According to r2SCAN, CaHgSn (P63mc) (temperature: 300, doping: 20) has an n-type conductivity mass at room temperature and a doping level of 10²⁰ cm⁻³ of 0.27 m_0, a Fermi surface complexity factor at room temperature for an electron concentration of 10²⁰ cm⁻³ of 12.7, a conductivity effective mass at a hole concentration of 10²⁰ cm⁻³ and 300 K of 0.23 m_0, a p-type Fermi surface complexity factor N_v*K* at 10²⁰ cm⁻³ and 300 K of 2.0 and a dual-sign Seebeck coefficient at room temperature of 0 μV/K.
At the r2SCAN level, SrH₂ (strontium dihydride) (P4/nmm) (temperature: 300, doping: 20) shows an n-type conductivity mass at room temperature and a doping level of 10²⁰ cm⁻³ of 0.52 m_0, a Fermi surface complexity factor at room temperature for an electron concentration of 10²⁰ cm⁻³ of 3.8, a maximum n-type power factor along the best axis at room temperature (τ = 10 fs) of 12.2 μW/(cm K²), a conductivity effective mass at a hole concentration of 10²⁰ cm⁻³ and 300 K of 1.39 m_0, a p-type Fermi surface complexity factor N_v*K* at 10²⁰ cm⁻³ and 300 K of 1.1 and a p-type PF_max (best axis, 300 K, τ = 10 fs) of 10.8 μW/(cm K²).
According to r2SCAN, Ru₂NbTb (Fm3̄m) (temperature: 300, doping: 20) (remark: 4f levels left out) has an n-type conductivity mass at room temperature and a doping level of 10²⁰ cm⁻³ of 0.15 m_0, a Fermi surface complexity factor at room temperature for an electron concentration of 10²⁰ cm⁻³ of 22.7, a conductivity effective mass at a hole concentration of 10²⁰ cm⁻³ and 300 K of 0.22 m_0 and a p-type Fermi surface complexity factor N_v*K* at 10²⁰ cm⁻³ and 300 K of 16.9.
According to r2SCAN, CuHoPF (P4/nmm) (temperature: 300, doping: 20) (remark: 4f levels left out) has an n-type conductivity mass at room temperature and a doping level of 10²⁰ cm⁻³ of 0.27 m_0, a Fermi surface complexity factor at room temperature for an electron concentration of 10²⁰ cm⁻³ of 1.4, a conductivity effective mass at a hole concentration of 10²⁰ cm⁻³ and 300 K of 0.47 m_0, a p-type Fermi surface complexity factor N_v*K* at 10²⁰ cm⁻³ and 300 K of 3.6 and a p-type PF_max (best axis, 300 K, τ = 10 fs) of 12.8 μW/(cm K²).
According to r2SCAN, Cu3N (Pm-3m) (temperature: 300, doping: 20) has an n-type conductivity mass at room temperature and a doping level of 10²⁰ cm⁻³ of 0.23 m_0, a Fermi surface complexity factor at room temperature for an electron concentration of 10²⁰ cm⁻³ of 6.0, a maximum n-type power factor along the best axis at room temperature (τ = 10 fs) of 12.3 μW/(cm K²), a conductivity effective mass at a hole concentration of 10²⁰ cm⁻³ and 300 K of 0.70 m_0, a p-type Fermi surface complexity factor N_v*K* at 10²⁰ cm⁻³ and 300 K of 4.5 and a p-type PF_max (best axis, 300 K, τ = 10 fs) of 15.1 μW/(cm K²).
According to r2SCAN, CuYTe₂ (P6₃mc) (temperature: 300, doping: 20) has an n-type conductivity mass at room temperature and a doping level of 10²⁰ cm⁻³ of 0.59 m_0, a Fermi surface complexity factor at room temperature for an electron concentration of 10²⁰ cm⁻³ of 5.0, a maximum n-type power factor along the best axis at room temperature (τ = 10 fs) of 32.2 μW/(cm K²), a conductivity effective mass at a hole concentration of 10²⁰ cm⁻³ and 300 K of 0.41 m_0, a p-type Fermi surface complexity factor N_v*K* at 10²⁰ cm⁻³ and 300 K of 1.6 and a p-type PF_max (best axis, 300 K, τ = 10 fs) of 4.3 μW/(cm K²).
At the r²SCAN with spin-orbit coupling level, ZnSr₂N₂ (I4/mmm) (temperature: 300, doping: 20) shows an n-type conductivity mass at room temperature and a doping level of 10²⁰ cm⁻³ of 0.55 m_0, a maximum n-type power factor at room temperature (τ = 10 fs) of 18.3 μW/(cm K²), a maximum n-type power factor along the best axis at room temperature (τ = 10 fs) of 29.6 μW/(cm K²), a conductivity effective mass at a hole concentration of 10²⁰ cm⁻³ and 300 K of 1.20 m_0, a p-type PF_max (300 K, τ = 10 fs) of 15.3 μW/(cm K²) and a p-type PF_max (best axis, 300 K, τ = 10 fs) of 22.9 μW/(cm K²).
According to PBEsol, AlTbGeTe (P3m1) (temperature: 300, doping: 20) (remark: 4f levels left out) has an n-type conductivity mass at room temperature and a doping level of 10²⁰ cm⁻³ of 0.38 m_0, a Fermi surface complexity factor at room temperature for an electron concentration of 10²⁰ cm⁻³ of 4.2, a conductivity effective mass at a hole concentration of 10²⁰ cm⁻³ and 300 K of 0.30 m_0, a p-type Fermi surface complexity factor N_v*K* at 10²⁰ cm⁻³ and 300 K of 1.5 and a dual-sign Seebeck coefficient at room temperature of 0 μV/K.